Computed values

## AlHCp adsorbed on Al/Rh-terminated RhAl(110)
rev-vdW-DF2 results
remark: some starts fell apart, so it may be short-lived
Al-H bond length of the adsorbed species: 1.60 angstrom

## AlH(acac) adsorbed on the Al/Co-terminated (110) surface of CoAl, acac: acetylacetonate
rev-vdW-DF2 results
Al-H bond length of the adsorbed species: 2.01 angstrom